First-principles data

When Ti2GaC (space group R3m) (-2% uniaxial strain along [1-100]) is calculated with HISS+SOC, the density of states within about 0.2 eV of the Fermi level is 0.217 states/eV per atom and the mean Fermi velocity is 6.189 10⁵ m/s.
When monoclinic TiSnSe2Te2 (space group P2/m) is calculated with MGGAC, the density of states within about 0.2 eV of the Fermi level is 0.344 states/eV per atom.
We ran PBEsol on CrIr4Rh2Pd (space group P-4m2) and found that its density of states within about 0.2 eV of the Fermi level is 1.004 states/eV per atom, its spin polarisation near the Fermi level is 7.17 % and its largest spin moment on one atom is 0.767 μB.
When monoclinic Ta4Pd3Au (space group Pm) is calculated with r2SCAN+D3(BJ)-ATM, the density of states within about 0.2 eV of the Fermi level is 0.655 states/eV per atom.
When tetragonal MgZr4In5 (space group P4/mmm) is calculated with LDA, the density of states within about 0.2 eV of the Fermi level is 0.604 states/eV per atom.
When tetragonal WMo2SiN2 (space group P4mm) is calculated with LAK, the density of states within about 0.2 eV of the Fermi level is 0.382 states/eV per atom.
We ran PBEsol on orthorhombic Zr2Ag (space group Cmmm) (at the lattice parameters of Ti2Ag) and found that its density of states within about 0.2 eV of the Fermi level is 1.307 states/eV per atom.
We ran PBEsol on monoclinic MnCo2Pt4Ni (space group P2/m) and found that its density of states within about 0.2 eV of the Fermi level is 1.236 states/eV per atom, its spin polarisation near the Fermi level is -35.13 % and its largest spin moment on one atom is 3.230 μB.
We ran PBEsol on orthorhombic Ti4MoSi3 (space group Cmmm) (external pressure of 6 GPa) and found that its density of states within about 0.2 eV of the Fermi level is 0.863 states/eV per atom.
We ran HSE06 on orthorhombic Mo3CAs (space group Cmcm) ((001) in-plane biaxial strain of +1%) and found that its density of states within about 0.2 eV of the Fermi level is 0.570 states/eV per atom, its energy relative to the unstrained cell is 3.415 meV/atom and its mean in-plane stress, positive in tension is 3.888 GPa.
When Pb4HgTe5 (space group I4/mmm) (+1% biaxial strain in the (001) plane) is calculated with r²SCAN (remark: doubtful: the average over energy may be far from the value at the Fermi level itself, and can even change the other way), the density of states within about 0.2 eV of the Fermi level is 0.151 states/eV per atom.
When rhombohedral Zn2RhAl3 (space group R-3m) (external pressure of 10 GPa) is calculated with r2SCAN+SOC, the density of states within about 0.2 eV of the Fermi level is 0.252 states/eV per atom.
We ran r²SCAN on trigonal Hf3SSeTe4 (space group P3m1) (external pressure of 6 GPa) and found that its density of states within about 0.2 eV of the Fermi level is 0.213 states/eV per atom.
When tetragonal Rh5GaAs (space group P4/mmm) (at the lattice parameters of Pt5GaAs) is calculated with r²SCAN, the density of states within about 0.2 eV of the Fermi level is 1.108 states/eV per atom.
We ran LDA (VWN) on monoclinic Ru3Cu2Al5 (space group P2/m) and found that its density of states within about 0.2 eV of the Fermi level is 0.273 states/eV per atom.
We ran LAK on CaCo2Si2 (space group I4/mmm) and found that its density of states within about 0.2 eV of the Fermi level is 0.319 states/eV per atom.
We ran r²SCAN on orthorhombic ZrTa3Si2 (space group Fmm2) and found that its density of states within about 0.2 eV of the Fermi level is 0.554 states/eV per atom.
When hexagonal BaRh3Cd2 (space group P6/mmm) is calculated with r2SCAN-L, the density of states within about 0.2 eV of the Fermi level is 1.160 states/eV per atom.
When Ti2WAl (space group P4/mmm) is calculated with HSE06, the density of states within about 0.2 eV of the Fermi level is 0.354 states/eV per atom and the mean Fermi velocity is 5.953 10⁵ m/s.
We ran LDA on AuCu3-type YTl3 (remark: doubtful) and found that its density of states within about 0.2 eV of the Fermi level is 0.473 states/eV per atom.
We ran r²SCAN on orthorhombic SrNiSi2 (space group Cmcm) (at the lattice parameters of SrNiGe2) and found that its density of states within about 0.2 eV of the Fermi level is 0.481 states/eV per atom.
When rhombohedral La4NiAg2Ga (space group R-3m) is calculated with r²SCAN, the density of states within about 0.2 eV of the Fermi level is 0.707 states/eV per atom.
When rhombohedral RuNi3Rh3Al (space group R3m) (at the lattice parameters of RuNi3Cu3Al) is calculated with PBEsol, the density of states within about 0.2 eV of the Fermi level is 1.195 states/eV per atom.
When cubic ScNi2Cd (space group Fm-3m) is calculated with revTPSS, the density of states within about 0.2 eV of the Fermi level is 0.721 states/eV per atom and the mean Fermi velocity is 4.629 10⁵ m/s.
When monoclinic PtVMoS6 (space group Cm) is calculated with HSE06, the density of states within about 0.2 eV of the Fermi level is 0.194 states/eV per atom.
When V5Mo3 (space group P4/mmm) (+1.2% uniaxial strain along [001]) is calculated with r²SCAN, the density of states within about 0.2 eV of the Fermi level is 1.062 states/eV per atom, the energy relative to the unstrained cell is 1.498 meV/atom and the uniaxial stress, positive in tension is 2.720 GPa.
When orthorhombic LaY2RhPd2Al3 (space group Amm2) is calculated with WC, the density of states within about 0.2 eV of the Fermi level is 0.703 states/eV per atom.
We ran MVS on tetragonal Ag9Au (space group P4/m) and found that its density of states within about 0.2 eV of the Fermi level is 0.257 states/eV per atom.
We ran LDA on orthorhombic TaMoIrRh (space group Pmmm) (at the lattice parameters of WMoIrRh) and found that its density of states within about 0.2 eV of the Fermi level is 0.755 states/eV per atom.
When PdCuAsSeS (space group Cmc21) is calculated with BEEF-vdW, the density of states within about 0.2 eV of the Fermi level is 0.439 states/eV per atom.
When trigonal NiAu2InBi (space group P3m1) is calculated with HSE06, the density of states within about 0.2 eV of the Fermi level is 0.381 states/eV per atom.
We ran PBEsol on tetragonal VMn2Ge (space group P4/mmm) ((100) in-plane biaxial strain of -1.2%) and found that its density of states within about 0.2 eV of the Fermi level is 0.733 states/eV per atom, its mean Fermi velocity is 2.339 10⁵ m/s, its spin polarisation near the Fermi level is -69.80 %, its largest spin moment on one atom is 0.668 μB, its energy relative to the unstrained cell is 4.657 meV/atom and its mean in-plane stress, positive in tension is -5.287 GPa.